Y6PtIn2 [P-62m], point defect Al(In), sublattice concentration 1/6 | HSE06 | density of states within about 0.4 eV of the Fermi level: 0.977 states/eV per atom
NiAs-type CoSb [P63/mmc] | LDA | density of states within about 0.4 eV of the Fermi level: 0.756 states/eV per atom
RuAg2Zn5 [C2/m], Cu substituting for Zn (next to 4 Ru and 8 Zn), 1 in 20 | vdW-DF-cx | density of states within about 0.4 eV of the Fermi level: 0.344 states/eV per atom
Ru3Rh2CoAl6 [Immm] | PBEsol | density of states within about 0.4 eV of the Fermi level: 0.485 states/eV per atom
6R-TaS2, point defect Cr(Ta) (site 1 of 2), sublattice concentration 1/8 | TM | density of states within about 0.4 eV of the Fermi level: 0.459 states/eV per atom | spin polarisation near the Fermi level: -5.46 % | net spin moment of the cell: 3.002 μB | largest spin moment on one atom: 2.578 μB
VWRu6 [P-6m2], neutral point defect Vac(Ru) (site 1 of 2), 24-atom simulation cell | HSEsol | density of states within about 0.4 eV of the Fermi level: 0.751 states/eV per atom
1T-TiS2 [P-3m1], Nb substituting for Ti, 1 in 9 | rVV10 | density of states within about 0.4 eV of the Fermi level: 0.368 states/eV per atom
Cu2Au2In5Sn3 [Fmm2] | r2SCAN | density of states within about 0.4 eV of the Fermi level: 0.316 states/eV per atom | energy of mixing from Au4In5Sn3 and Cu4In5Sn3 in the I-42m structure: 6.383 meV/atom
TiNbSi4 [C2/m], neutral point defect V(Ti), 36-atom simulation cell | WC | density of states within about 0.4 eV of the Fermi level: 0.335 states/eV per atom
AuGeAs2 [I-42d] | MS-B86bl | density of states within about 0.4 eV of the Fermi level: 0.406 states/eV per atom
Zr3Ni2Si4 [C2/m], neutral point defect V(Zr) (12-fold site), 27-atom simulation cell | r2SCAN+rVV10 | density of states within about 0.4 eV of the Fermi level: 0.462 states/eV per atom
Zr2Ge [P31m], neutral point defect V(Ge) (site 1 of 2), 27-atom simulation cell | optB88-vdW | density of states within about 0.4 eV of the Fermi level: 0.908 states/eV per atom
Ti2TaMo6 [C2/m], neutral point defect V(Ti), 27-atom simulation cell | r2SCAN+rVV10 | density of states within about 0.4 eV of the Fermi level: 0.786 states/eV per atom
YPd9In2 [P4/mmm] | PBEsol | density of states within about 0.4 eV of the Fermi level: 0.716 states/eV per atom
MnFe2Ni [P-6m2], neutral point defect V(Mn), 36-atom simulation cell | N12 | density of states within about 0.4 eV of the Fermi level: 1.593 states/eV per atom | spin polarisation near the Fermi level: -25.43 % | largest spin moment on one atom: 2.897 μB
Hf3Pt4Si4 [C2/m], point defect Ge(Si) (next to 3 Hf and 6 Pt), sublattice concentration 1/12 | HSE06 | density of states within about 0.4 eV of the Fermi level: 0.214 states/eV per atom
HfNb7C6Si2 [P3m1], P substituting for C (site 2 of 6), 16.7% P | HSE06 | density of states within about 0.4 eV of the Fermi level: 0.330 states/eV per atom
MoPd9Ag2 [P4/mmm], point defect Mg(Ag), sublattice concentration 1/4 | r2SCAN | density of states within about 0.4 eV of the Fermi level: 0.884 states/eV per atom
Nb4W3C3N4 [P3m1], As substituting for N (site 4 of 4), 8.33% As | r2SCAN | density of states within about 0.4 eV of the Fermi level: 0.192 states/eV per atom
TaNb5C3 [R3], point defect Mo(Ta), sublattice concentration 1/4 | vdW-DF2 | density of states within about 0.4 eV of the Fermi level: 0.466 states/eV per atom
Sc3CoAl3Sn2 [P31m] | HSE06 | density of states within about 0.4 eV of the Fermi level: 0.297 states/eV per atom
Ni3AuSn2Bi [P1] | r2SCAN+rVV10 | density of states within about 0.4 eV of the Fermi level: 0.491 states/eV per atom
Ni2Pd4Ge3 [Amm2] | optB86b-vdW | density of states within about 0.4 eV of the Fermi level: 0.365 states/eV per atom
Ti2C [I4_1/amd], point defect N(C), sublattice concentration 1/8 | OFR2 | density of states within about 0.4 eV of the Fermi level: 0.535 states/eV per atom
L12 Ag3In, point defect Ni(Ag), 4.17% Ni doping | r2SCAN+SOC (remark: doubtful) | density of states within about 0.4 eV of the Fermi level: 0.331 states/eV per atom
MgRh2Si [Cmcm], neutral Si vacancy, 24-atom cell | HISS | density of states within about 0.4 eV of the Fermi level: 0.353 states/eV per atom
TiNi6Ge [P4/mmm] | MS-B86bl | density of states within about 0.4 eV of the Fermi level: 0.611 states/eV per atom
Zr5Ru6Al [Immm], neutral point defect V(Zr) (site 3 of 3), 24-atom simulation cell | MS0 | density of states within about 0.4 eV of the Fermi level: 0.533 states/eV per atom
cubic perovskite KFeF3, point defect O(F), 8.33% O doping | PBEsol | density of states within about 0.4 eV of the Fermi level: 0.541 states/eV per atom | spin polarisation near the Fermi level: -96.64 % | net spin moment of the cell: 17 μB
HfZr6N7 [I4/mmm], C substituting for N (site 1 of 4), 7.14% C | TM | density of states within about 0.4 eV of the Fermi level: 0.314 states/eV per atom
ScRh2NiB [P4/mmm], neutral point defect V(Rh), 30-atom simulation cell | r2SCAN-L | density of states within about 0.4 eV of the Fermi level: 0.261 states/eV per atom
Ti5Ge3 [Fmmm], neutral H interstitial, 32-atom cell | PBEsol | density of states within about 0.4 eV of the Fermi level: 0.969 states/eV per atom